DFT results

Si(CH$_{3}$)(CHCH$_{2}$)* dissociation into SiCHCH$_{2}$* and CH$_{3}$* on the Al-terminated θ-CuAl$_{2}$(001) surface; rev-vdW-DF2 (remark: this method missed its lab check); activation barrier relative to the adsorbed reactant 1.17 eV
surface reaction CH$_{3}$CH(CH$_{3}$)NCCHNC(C)CH$_{3}$_ads → CH$_{3}$CH(CH$_{3}$)NCCHN_ads + CH$_{3}$CC_ads at the Al/Co-terminated (110) surface of CoAl; RPBE//rev-vdW-DF2 (remark: the program warned about an electronic state); activation barrier relative to the adsorbed reactant 0.91 eV
H transfer from adsorbed CH$_{2}$NH$_{2}$ to the Mo/Si-terminated tetragonal MoSi$_{2}$(110) surface to give CH$_{2}$NH* and H*; optB88-vdW//rev-vdW-DF2 (remark: the same calculation in rev-vdW-DF2 missed its lab check); activation barrier relative to the adsorbed reactant 1.20 eV
CCHCH$_{2}$CCCH$_{2}$CHC* → CCHCH$_{2}$CCCHCHC* + H* on Ir(211); r2SCAN+rVV10//rev-vdW-DF2 (remark: the same calculation in rev-vdW-DF2 missed its lab check); activation barrier relative to the adsorbed reactant 0.67 eV